Simulation summary

At the r²SCAN level, a Ga atom (bonded to 4 O at 1.79 to 1.89 Å) in low-density non-crystalline InGaZnO4 (mass density 5.53 g/cm³) (defect-free, quenched sample 6) (remark: such values missed their lab check; a learned potential made the glass) shows a nuclear quadrupole coupling constant C_Q of ⁷¹Ga of -20.4 MHz and an asymmetry parameter of the nuclear quadrupole interaction of 0.14.